| Compound | Symmetry | Method | Result |
|---|---|---|---|
| AgIn2Te4 | I-4 | r²SCAN+rVV10 | abs. cross section per particle volume (small sphere in water, 400–700 nm) 7.9 μm²/μm³; abs. cross section per particle volume (small sphere in water, 700–1350 nm) 10 μm²/μm³ |
| Ti$_{2}$IrPdCu$_{2}$Al$_{2}$ | P$\bar{4}$m2, #115 | DFT (r2SCAN) | volume 14.1 Å³/atom |
| KCoMnCl$_{6}$ | P1, #1 | hybrid DFT (HSE06) | largest sphere-integrated Mn moment magnitude 3.76 μ_B; largest sphere-integrated Co moment magnitude 2.67 μ_B |
| Ba$_{2}$Au$_{4}$Zn$_{3}$Bi | P$\bar{4}$m2, #115 | DFT (r2SCAN) | plasma energy ħω_p 3.56 eV; Fermi-surface rms average of v$_{F}$ 5.04 ×10⁵ m/s; ρλ 22.3 ×10⁻¹⁶ Ω m²; minimum unscreened plasma frequency 2.44 eV; Drude plasma energy (maximum over directions) 4.00 eV; resistivity × MFP along the best axis 18.0 ×10⁻¹⁶ Ω m² |